Simulation summary

Compound; Space group; Method; Result
SrCa2Si3O9; P-1; r2SCAN; "average volume of strontium atoms by Bader partitioning 17.6 Å³; average volume of calcium atoms by Bader partitioning 11.8 Å³; average volume of silicon atoms by Bader partitioning 2.8 Å³; average volume of oxygen atoms by Bader partitioning 15.8 Å³"
Rb2CaSn2S4; C2/m; r2SCAN+rVV10; "nearest-neighbour bond length d(Sn–S) 2.49 Å; nearest-neighbour bond length d(Ca–S) 2.81 Å; nearest-neighbour bond length d(Rb–S) 3.21 Å"